First-principles data

Crystal, Space group, System, Method, Remark, Result, lab value
SbP(311) surface, #225, -, DFT-r2SCAN, -, surface formation energy 0.24 J/m2, -
Hg, Im-3m, (110) surface, DFT-r2SCAN, -, surface formation energy 0.23 J/m2, -
HfO2, #60, temperature: 300, "Boltzmann equation in PET-OMat, on a structure that the potential relaxed and DFT didn't", -, "directionally averaged lattice contribution to the thermal conductivity at room temperature (MLFF + BTE) 12.03 W/mK; phonon thermal conductivity in the direction of highest conductivity at room temperature from Boltzmann transport calculations with an ML potential 14.35 W/mK; Boltzmann-transport lattice thermal conductivity κ_l along the poorest-conducting direction at room temperature from a machine-learned force field 8.57 W/mK; κ_L anisotropy (max/min) at room temperature from the phonon BTE with an ML potential 1.67; isotopically pure mean κ_L at room temperature (MLIP, BTE) 12.08 W/mK; MLIP-predicted mean relative line width of the phonon modes at room temperature from the Peierls-Boltzmann equation 1.54 %", HfO2 (phase not stated): thermal conductivity = 1.73 W/(m K) (ceramic)
K4GeTe4, #218, -, r2SCAN+rVV10, -, formation enthalpy -0.96 eV atom⁻¹, -
chalcopyrite-type ZnSnP2(101) surface, -, -, DFT-r2SCAN, -, surface formation energy 0.91 J/m2, -
Ga2TaNb3O12, C2/m, -, DFT-r2SCAN, -, elastic shear modulus 108 GPa; modulus of elasticity 281 GPa, -
Ba3WO6, C2/c, temperature: 300, r2SCAN+U, -, "κ_ph ∥ c (300 K, BTE, r2SCAN with Hubbard U) 0.74 W/mK", -
NaBaTiNbO6, #8, -, DFT-HSE06, -, net magnetic moment μ 0.00 μB per atom, -
body-centered tetragonal NbO2(100) surface, #88, -, r2SCAN+rVV10, -, surface formation energy 1.26 J/m2, -
WIrBe2, #225, -, SCAN, -, density 14.59 g/cc; N(E_F) 0.58 per eV per atom, -
Li2PdSi, #194, -, DFT-r2SCAN, -, V/N 15.6 Å3/atom, -
zinc-blende BeS, F-43m, -, DFT-HSE06, -, V/N 14.3 Å3/atom, -
Mg4Ni4GeSb3, #215, -, r2SCAN+rVV10, -, density 6.06 g/cc; decomposition energy ΔE_d (compound minus competing phases) 55 meV atom⁻¹; cohesive energy 3.64 eV atom⁻¹; N(E_F) 0.45 per eV per atom, -
(BF3)(CF4)2(ClO2F), #1, gap: G0W0, the Bethe-Salpeter equation (on r2SCAN's bands), -, "BSE-calculated electron–hole binding energy of the lowest-lying spin-singlet exciton 4.939 eV; energy of the first bright exciton relative to the lowest singlet exciton 2809 meV; splitting between the lowest singlet and the first non-dark singlet 0.000 meV; first bright exciton's total oscillator strength 0.19 per nm³; f_osc (first bright exciton, optimal polarization) 0.6 per nm³; E(S_1) − E(T_1) 1348.3 meV", -
CsCu2Au3, #191, -, DFT-r2SCAN, -, formation enthalpy -0.06 eV atom⁻¹, -
Mg14Ti7O12N9, #156, -, "r2SCAN, from the optical spectrum", -, free-carrier plasma energy 2.53 eV, -
TbThSe2, #166, -, DFT-PBEsol, -, V/N 24.2 Å3/atom, -
Mg4CdSe5, #156, -, r2SCAN+rVV10, -, bulk elastic modulus 51 GPa, -
KPrSnSe3, P3m1, -, DFT-HSE06, 4f levels left out, calculated E_g (direct) 2.40 eV; calculated E_gap with SO coupling 1.85 eV, -
HgTiMoO6, Pbcn, -, r2SCANh, -, net magnetic moment μ 0.00 μB per atom, -
CaNi2O4, #11, -, DFT-r2SCAN, -, formation enthalpy -1.75 eV atom⁻¹, -
cuprite Cu2O(211) surface, -, -, r2SCAN+rVV10, may be polar, surface formation energy 1.31 J/m2, -
HgCd3Se4, #31, -, DFT-HSE06, -, calculated VBM–CBM gap 1.14 eV, -
La2PdThO6, #123, -, DFT-r2SCAN, -, bulk elastic modulus 154 GPa, -